Simulation summary

Calculations on AuAsSe (P21/m) (at 3 GPa) with mBEEF (remark: doubtful) yield a DOS near E_F (about ±0.2 eV) of 0.371 states/eV per atom. Calculations on Ag3TeS3F (R3m) with SevenNet-l3i5 (machine-learned potential) yield an elastic stiffness coefficient c44 of 4.25 GPa, a ν (Hill average) of 0.412, a polycrystalline longitudinal sound velocity of 2.983 km s⁻¹, an isotropic aggregate V_S of 1.155 km s⁻¹ and a Debye temperature from elastic wave velocities of 134.4 K. With DFT (r2SCAN), we obtain for Zr4HfC4 (I4/m) a DOS near E_F (about ±0.2 eV) of 0.248 states/eV per atom. Calculations on CH4N2O (Pnma) (at 4 GPa) with r²SCAN+rVV10 yield a calculated energy gap of 5.54 eV. Calculations on Rh4Ni3PtGe4 (P-43m) (at 3 GPa) with DFT (r2SCAN) yield a DOS near E_F (about ±0.4 eV) of 0.428 states/eV per atom. Calculations on Sr2HfO4 (I4/mmm) (at 15 GPa) with DFT (LDA) yield a cell volume per atom of 13.4 Å³ per atom. Calculations on HfIrIn5 (P4/mmm) with DFT (PBEsol) yield a lowest q = 0 optical phonon frequency ν_opt (minus sign if imaginary) of 61.69 cm-1. Calculations on C8H6O2 (P21/c) with GW (G₀W₀@PBEsol) yield a calculated minimum direct energy gap of 5.008 eV. Calculations on LaBi2 (P4/nmm) with DFT (PBEsol) yield a formation enthalpy of -0.69 eV/atom. Calculations on Zr3Co3Zn2Hg (Amm2) (Amm2 order with 50% unlike pairs) with DFT (r2SCAN) yield a DOS near E_F (about ±0.4 eV) of 0.699 states/eV per atom, a spin polarization near the Fermi level of -10.41 %, a largest local magnetic moment (spin contribution) of 1.607 Bohr magnetons and a ΔE relative to the Amm2 ordered structure (33% unlike pairs) of -22.93 meV atom⁻¹. Calculations on Fe10CoPd (C2/m) (+1% uniaxial strain along [010]) with hybrid DFT (HSE06) yield a calculated energy gap of 0.00 eV. Calculations on scandium oxyfluoride (ScOF) (Pmmn) with DSH yield a calculated minimum direct energy gap of 8.571 eV.